When the (010) surface of SrMgSn in Pnma (4.9 Å film) is calculated with r2SCAN+rVV10 (remark: doubtful: it includes the strain energy of another functional's geometry), the γ_surf is 0.87 J m-2.
When the (100) surface of TiV2WN2 in Imm2 (5.9 Å film) is calculated with HSE06 (remark: doubtful: it includes the strain energy of another functional's geometry), the γ_surf is 2.19 J m-2.
When TiVSn(001) surface in I4/mmm, No. 139 (t_film = 7.1 Å) is calculated with HSE12s (remark: doubtful: it includes the strain energy of another functional's geometry), the γ_surf is 0.93 J m-2.
When the (11-20) surface of TiMo3Ga2C2 in P3m1 (6.1 Å film) is calculated with PBEsol, the γ_surf is 2.67 J m-2.
We ran PET-OMat-S (machine-learned potential) on the (001) surface of Sr3ZnIn in Cmcm (11.3 Å film) and found that its γ_surf is 0.39 J m-2.
When HfCoAs(100) surface in Pnma, No. 62 (t_film = 9.6 Å) is calculated with PET-OMat-S (machine-learned potential), the γ_surf is 1.82 J m-2.
When GaAl3AsSb3(11-20) surface in P3m1, No. 156 (t_film = 4.3 Å) is calculated with LDA (remark: doubtful: it includes the strain energy of another functional's geometry), the γ_surf is 0.55 J m-2.
We ran vdW-DF-cx on MoRuAl4(010) surface in Cmmm, No. 65 (t_film = 8.5 Å) (remark: doubtful: it includes the strain energy of another functional's geometry) and found that its γ_surf is 1.33 J m-2.
We ran MACE-MPA-0 (machine-learned potential) on LuCuCoP2(100) surface in I-4m2, No. 119 (t_film = 3.8 Å) and found that its γ_surf is 1.29 J m-2.
When Rh2Si(010) surface in Pnma, No. 62 (t_film = 7.8 Å) is calculated with SCAN+rVV10 (remark: doubtful: it includes the strain energy of another functional's geometry), the γ_surf is 2.56 J m-2.
We ran HSE06 on CaAu3Zn3(0001) surface in P63/m, No. 176 (t_film = 8.4 Å) (remark: doubtful: it includes the strain energy of another functional's geometry) and found that its γ_surf is 0.85 J m-2.
We ran r2SCAN on Pd2SnSe3(0001) surface in P-3m1, No. 164 (t_film = 5.0 Å) and found that its γ_surf is 0.37 J m-2.
We ran HSE06 on Ga6P2As3Sb(010) surface in Cm, No. 8 (t_film = 6.0 Å) and found that its γ_surf is 0.64 J m-2.
We ran PBEsol on In2Al2AsSb3(11-20) surface in P3m1, No. 156 (t_film = 6.6 Å) and found that its γ_surf is 0.50 J m-2.
When VCr(111) surface in Fd-3m, No. 227 (t_film = 16.6 Å) is calculated with optB86b-vdW (remark: doubtful: it includes the strain energy of another functional's geometry), the γ_surf is 3.48 J m-2.
We ran PET-OMat-S (machine-learned potential) on the (001) surface of Y3Ni in Pnma (9.4 Å film) and found that its γ_surf is 0.97 J m-2.
When the (0001) surface of Sc4Ir2Si in R-3m (14.6 Å film) is calculated with MACE-MPA-0 (machine-learned potential), the γ_surf is 1.11 J m-2.
When Au3Cu(100) surface in I4/mmm, No. 139 (t_film = 9.9 Å) is calculated with r2SCAN, the γ_surf is 1.16 J m-2.
We ran HSE06 on the (11-20) surface of KTlO2 in R-3m (3.4 Å film) and found that its γ_surf is 0.41 J m-2.
We ran PBEsol on Ba4Sr4Ca5(101) surface in I4/m, No. 87 (t_film = 11.0 Å) and found that its γ_surf is 0.48 J m-2.
We ran BEEF-vdW on PdCuZnAl(110) surface in F-43m, No. 216 (t_film = 10.6 Å) (remark: doubtful: it includes the strain energy of another functional's geometry) and found that its γ_surf is 1.17 J m-2.
We ran PBEsol on Ta4Ru(110) surface in I4/m, No. 87 (t_film = 15.3 Å) and found that its γ_surf is 3.43 J m-2.
We ran mBEEF on Y2SnN(11-20) surface in R-3m, No. 166 (t_film = 7.0 Å) (remark: doubtful: it includes the strain energy of another functional's geometry) and found that its γ_surf is 1.12 J m-2.
We ran HSE06 on Ca5Ag(100) surface in C2/m, No. 12 (t_film = 12.1 Å) (remark: doubtful: it includes the strain energy of another functional's geometry) and found that its γ_surf is 0.49 J m-2.